First-principles data

Na2In2S3Te (space group C2, monoclinic) by M06 => computed E_g (direct) 3.320 eV
Cs2InBiBr6 (space group Fm-3m, cubic), +2% biaxial strain in the (001) plane, other dimensions held by HSE06 => computed E_g (direct) 1.625 eV, harmonic mean of the directional hole effective masses 0.138 m0, total energy per atom referenced to zero strain 3.654 meV per atom, average in-plane stress (σ_xx + σ_yy)/2 (tensile > 0) 0.643 GPa